Gd3Si2B2 in Immm, (010) surface
functional: DFT (r2SCAN)
surface energy: 1.06 J/m²